Computed values

regular Si–O bond near the nitrided SiO2/Si(001) interface, 0.9 Å into the amorphous SiO2 from interface 1, total charge 0, reaction: among the atoms of Si-O + H2O, a step that breaks O-H and forms Si-O and O-H by r2SCAN+rVV10 (remark: one path at one site in one model; a more direct path may be much lower; a higher saddle may be missing; the reactants have a lower arrangement; not checked against measurements) => forward reaction barrier 1.98 eV
SiO2 on Si0.75Ge0.25(001) with the in-plane lattice parameter of the Si0.75Ge0.25 fixed to that of Si, Si dangling bond (backed by two Si and one Ge, a centre of the Pb family) near the interface, 0.9 Å into the Si0.75Ge0.25 from interface 1, total charge 0, reaction: Si-F + H2O → Si-OH + HF by r2SCAN+rVV10 (remark: one path at one site in one model; the reactants have a lower arrangement; not checked against measurements) => forward reaction barrier 0.88 eV, energy difference between final and initial states, E_f − Ei -0.04 eV